- corundum (Al₂O₃), As on the Al site, net spin 0 μB at charge 0 and 1 μB at charge -1: DFT-HSE06 (remark: such barriers missed their lab check, and real ones can be far lower) classical capture barrier from the configuration-coordinate curves (electron capture at charge 0) 0.02 eV, Marcus capture barrier (electron capture at charge 0) 0.01 eV